Crystal & Space group & Functional & Result \\
\hline
tetragonal Ta$_3$Ga$_2$ & P4/mbm & DFT (r2SCAN) & shear elastic modulus 120 GPa; Young's modulus E 300 GPa \\
tetragonal Cs$_2$MoO$_2$F$_4$ & I4/mmm & r2SCAN+rVV10 & E$_{form}$ -2.69 eV atom⁻¹ \\
tetragonal LiFeO$_2$ (lithium iron dioxide) & P4$_1$2$_1$2 & DFT (PBE) & calculated direct band gap 1.49 eV \\
monoclinic MnCr$_2$Se$_3$S & Cm & DFT (r2SCAN) & max. atomic moment 4.20 μ_B; magnetization 0.00 T; energy of the lowest non-ferromagnetic order relative to the ferromagnetic state -20 meV per magnetic atom \\